Simulation summary

crystal & case & theory & shortest adsorbate–surface N–Ir distance [Å] & shortest N-H···O hydrogen bond length, from adsorbate H to acceptor O [Å] & largest C-N bond length change, adsorbed minus free molecule [Å] & largest C-H bond length change, adsorbed minus free molecule [Å] \\
\hline
HNEt2 adsorbed on Ir(111), with a quarter layer of O in fcc hollows (2×2) & molecular adsorption, coverage 0.98 nm⁻² & r²SCAN+rVV10 & 2.23 & 2.01 & 0.039 & -0.018 \\